Calculated properties

According to HSE06-D3(BJ)//r2SCAN+rVV10, the reaction BuSH → SBu* + H* (by S-H scission, opening one of the surface's Si-O bonds; BuSH = butanethiol) on amorphous SiO₂ surface bearing 4.1 OH groups per nm² (supercell area of 1.45 nm²) (remark: not checked against measurements; one patch of a glass that a learned potential made; the slab has a lower form) has a final-state energy with products adsorbed, relative to reactants at infinite separation of -0.34 eV.
According to RPBE//rev-vdW-DF2, the SiH₂CH₃* → SiHCH₃* + H* step on the Ni-terminated δ-Ni₂Si(100) slab (axes b < a < c) (remark: not checked against measurements) has a ΔrE for separately adsorbed species of 0.34 eV.
According to rev-vdW-DF2//r2SCAN+rVV10, the reaction [C4H9S]* + AlMe3 → Me* + [C4H9S]AlMe2 (AlMe3 = trimethylaluminium) at a full inhibitor layer of butanethiol (bound by BuSH → C4H9S* + ½ H2; 6.1 per nm²) on clean Cu(111) surface (supercell area of 1.48 nm²) (remark: not checked against measurements) has an energy of the separated products relative to the separated reactants of 1.30 eV.
At the optB88-vdW//rev-vdW-DF2 level, CHNH₂(ads) → CHNH(ads) + H(ads) on Si-terminated tetragonal MoSi₂(112) (remark: not checked against measurements; the surface itself rearranges) shows a ΔrE for separately adsorbed species of -0.26 eV.